Comparing methods with experiment: density

### spinel Y2CdS4 (Fd-3m)
| source | value | notes |
|---|---|---|
| HSE06 hybrid DFT | 3.91 g/cm³ | calculated |
| DFT (PBE) | 3.862 g/cm³ | calculated |
| r²SCANh | 3.91 g/cm³ | calculated |
| r2SCAN meta-GGA | 3.905 g/cm³ | calculated |
| r²SCAN+rVV10 | 3.95 g/cm³ | calculated |
| DFT (PBEsol) | 4.026 g/cm³ | calculated |
| r²SCAN+D4 | 3.94 g/cm³ | calculated |
| measured | 3.94 g/cm³ | spinel, X-ray density |

### olivine-type Cd2GeO4
| source | value | notes |
|---|---|---|
| r2SCAN meta-GGA | 6.24 g/cm³ | calculated |
| HSE06 hybrid DFT | 6.21 g/cm³ | calculated |
| HSEsol | 6.41 g/cm³ | calculated |
| r²SCAN+rVV10 | 6.31 g/cm³ | calculated |
| measured | 6.4 g/cm³ | olivine, direct density measurement |

### rutile-type PdF2 (P42/mnm)
| source | value | notes |
|---|---|---|
| DFT (PBEsol) | 5.939 g/cm³ | calculated |
| r²SCAN+rVV10 | 5.76 g/cm³ | calculated |
| r2SCAN meta-GGA | 5.69 g/cm³ | calculated |
| measured | 5.8 g/cm³ | tetragonal |
| measured | 5.76 g/cm³ | tetragonal, 298 K |

### Zr3Co (Cmcm)
| source | value | notes |
|---|---|---|
| DFT-LDA | 7.48 g/cm³ | calculated |
| DFT (PBEsol) | 7.26 g/cm³ | calculated |
| r2SCAN meta-GGA | 6.93 g/cm³ | calculated |
| DFT (PBE) | 6.96 g/cm³ | calculated |
| measured | 7.07 g/cm³ | PuBr3 (BRe3) type |